First-principles data

Pd2AgSn (No. 225) was studied in hybrid DFT (HSE06), where its heat of formation equals -0.5 eV atom⁻¹.

Zr2TiSn2Se10 (No. 12) was studied in r²SCAN+D3(BJ), where its heat of formation equals -1.0 eV atom⁻¹.

Within DFT (r2SCAN), EuIr2Si2 (I4/mmm) (remark: doubtful: it includes the strain energy of another functional's geometry) is found to have a heat of formation of -1.1 eV atom⁻¹.

Hf3O (No. 182) was studied in DFT (r2SCAN), where its heat of formation equals -1.5 eV atom⁻¹.

Sc4O (No. 64) was studied in MACE-MPA-0 (machine-learned potential), where its heat of formation equals -1.2 eV atom⁻¹.

NiCuSn2 (No. 164) was studied in OFR2 (remark: doubtful: it includes the strain energy of another functional's geometry), where its heat of formation equals -0.2 eV atom⁻¹.

Within DFT (PBEsol), La5TlSe4 (No. 87) is found to have a heat of formation of -1.7 eV atom⁻¹.

MgCu3O4 (Cmmm) was studied in DFT (PBEsol) (remark: doubtful: the cell's symmetry or starting geometry may have kept it from a lower structure), where its heat of formation equals -1.0 eV atom⁻¹.

Pt3Zn2 (No. 123) was studied in DFT-LDA (remark: doubtful: it includes the strain energy of another functional's geometry), where its heat of formation equals -0.4 eV atom⁻¹.

GdCuGa3 (No. 107) was studied in mBEEF (remark: doubtful: it includes the strain energy of another functional's geometry), where its heat of formation equals -0.6 eV atom⁻¹.

Within DFT (r2SCAN), Ca2SiSe4 (Cmmm) is found to have a heat of formation of -1.3 eV atom⁻¹.

Fe6PtPdNi2 (No. 99) was studied in WC, where its heat of formation equals 0.0 eV atom⁻¹.

La4In2O (No. 139) was studied in DFT (r2SCAN), where its heat of formation equals -1.2 eV atom⁻¹.

W3Mo3Cr2N8 (No. 156) was studied in DFT (PBEsol), where its heat of formation equals -0.5 eV atom⁻¹.

Within DFT-LDA, Ga4B2P4SbAs (No. 21) (remark: doubtful: it includes the strain energy of another functional's geometry) is found to have a heat of formation of -0.1 eV atom⁻¹.

Sc3PdAl3Si2 (No. 189) was studied in DFT (PBEsol), where its heat of formation equals -0.8 eV atom⁻¹.